VPdCuO$_6$ in P2$_1$/m / r2SCAN / volume: 13 Å³ per atom
Ti7WRu6 in R-3, (40-41) surface / r2SCAN / surface formation energy: 3.0 J/m²
Ti10V2Mo4N15 in I4/mmm / r2SCAN / volume: 10 Å³ per atom
Cd$_{11}$GdAsO$_8$S$_3$ in P1 / HSE06 / calculated bandgap energy: 0.4 eV
SnCrIn$_{34}$Mg$_4$N$_{40}$ in Pm / r2SCAN / volume: 15 Å³ per atom
tungsten(VI) oxide(10-10) surface in P6 / learned potential, on a structure that it relaxed and DFT didn't / H$_2$O adsorption energy from a machine learning potential (structure relaxed with that potential, not DFT): -1.03 eV / NH$_3$ adsorption energy from a machine learning potential (structure relaxed with that potential, not DFT): -1.44 eV / H$_2$O adsorption energy minus NH$_3$ adsorption energy from a machine learning potential on its own optimised structure without DFT reoptimisation: 0.40 eV
Sc2TaAgC2 in P63/mmc / r2SCAN / B$_0$: 130 GPa
AlCuCa in P-6m2 / r2SCAN / formation enthalpy: -0.2 eV atom⁻¹
Mo2Tc2C3 in P63/mmc, (10-11) surface / PBEsol / work function: 4.9 eV
Ni$_{20}$Mo$_3$B$_6$(20-3) surface in C2/m, NM calculation / r2SCAN / work function: 4.9 eV
Ac2ScAlO6 in R-3 / HSE06 / calculated smallest direct band-gap energy E$_g$,dir: 5.79 eV / calculated energy gap including spin-orbit interaction: 5.68 eV
SmNi2Si2 in #139 / r2SCAN / B$_0$: 142 GPa
MgTa2F12 in I41/amd / r2SCAN / ρ$_{calc}$: 4.10 g/cm^3 / formation energy with respect to competing phases: 32 meV atom⁻¹ / cohesive energy E$_c$: 5.43 eV atom⁻¹
CuLaO$_3$ in Im-3 / r2SCAN / first-step weight loss due to O$_2$ release: 2.1 %
Th$_6$MgSr$_6$F$_{30}$ in R-3 / r2SCAN+rVV10 / formation enthalpy: -4.1 eV atom⁻¹
Cu3Cd2Ga in P4132 / r2SCAN / ρ$_{calc}$: 9.06 g/cm^3 / formation energy with respect to competing phases: -11 meV atom⁻¹ / cohesive energy E$_c$: 2.86 eV atom⁻¹ / Fermi-level density of states: 0.29 per eV per atom
CdLu$_2$Se$_4$(121) surface in Pnma / r2SCAN+rVV10 / surface formation energy: 0.8 J/m²
InAl2P3 in Cmc21 / r2SCAN+rVV10 / ρ$_{calc}$: 3.30 g/cm^3 / formation energy with respect to competing phases: 3 meV atom⁻¹ / cohesive energy E$_c$: 4.06 eV atom⁻¹
Ga$_9$Cu$_2$Ir$_4$ in P31m, NM calculation / r2SCAN / formation enthalpy: -0.4 eV atom⁻¹
Ge$_2$S$_3$(100) surface in P2$_1$/c / r2SCAN / surface formation energy: 0.0 J/m²
β-white phosphorus, H at an interstitial site / r2SCAN+rVV10, against HSE06's band edges / deepest defect energy level (above the VBM or below the CBM, whichever is closer): 1.53 eV / donor level below the CBM: 2.22 eV / defect acceptor level above the valence band edge: 2.50 eV / defect formation energy of interstitial hydrogen in the +1 charge state for E$_F$ at the top of the valence band: 0.31 eV
Sn$_4$TiGe$_3$O$_{12}$ in R-3 / r2SCAN / modulus of rigidity (G): 25 GPa / elastic modulus: 61 GPa
Hf$_6$Ba$_2$N$_9$ in P-31m / r2SCAN / modulus of rigidity (G): 93 GPa / elastic modulus: 233 GPa
TiWFe4Al2 in R3m / r2SCAN / formation enthalpy: -0.1 eV atom⁻¹